First-principles data

## near-interface Si dangling-bond defect backed by one Si and two O in SiO₂ on Si(110), 1.4 Å into the amorphous SiO2 from interface 1, total charge 0, reaction: among the atoms of Si• + H2S, a step that breaks S-H and forms Si-H
r2SCAN+rVV10 results
remark: one path at one site in one model; a more direct path may be much lower; the reactants have a lower arrangement; not checked against measurements
Ea (forward): 0.18 eV

## an O vacancy near the interface of SiO2 on the polar faces of 4H-SiC (model 3), 0.6 Å into the amorphous SiO2 from interface 2, the C face, (000-1), of 4H-SiC against SiO2, total charge 0, reaction: Si-C + H2 → Si-H + H-C
RPBE results
remark: one path at one site in one model; may include a change elsewhere in the stack; not checked against measurements
Ea (forward): 2.72 eV
reverse reaction barrier: 2.16 eV
reaction energy, ΔE: 0.56 eV